When an O atom (neighbours Ga at 1.84 Å (which has 3 O), Zn at 1.89 Å (4 O), Ga at 1.91 Å (4 O); 2.87 Å from the defect) at an O vacancy (charge +1; the missing O was bonded to 2 Ga and 1 Zn; nearest metals Ga at 1.6 Å, Ga at 1.8 Å, Zn at 2.0 Å, Zn at 3.1 Å and Ga at 3.7 Å) in reduced-density amorphous InGaZnO4 (ρ = 5.24 g cm⁻³) is calculated with LAK on r2SCAN geometries (remark: not checked against measurements; a learned potential made the glass; this form is never the stable one in HSE06), the ¹⁷O Fermi contact term is -56.3 MHz, the smallest-magnitude ¹⁷O A-tensor principal component is -44.8 MHz, the ¹⁷O hyperfine tensor eigenvalue of second-largest magnitude is -45.4 MHz and the ¹⁷O hyperfine tensor eigenvalue of greatest magnitude is -78.6 MHz.

We ran HSE06-D3(BJ)//r2SCAN+rVV10 on the reaction O-H* + Ru(chd)(CO)3 → O-Ru(CO)3(chd·H)* (Ru(chd)(CO)3 = tricarbonyl(1,3-cyclohexadiene)ruthenium) on methylated a-SiO2 (SiOCH model) with 2.8 Si-CH3 and 1.4 OH per nm² (1.45 nm² surface unit cell) (remark: not checked against measurements; one patch of a glass that a learned potential made; the slab may have a lower form) and found that its adsorbed-product state energy with respect to the isolated reactants is -0.40 eV.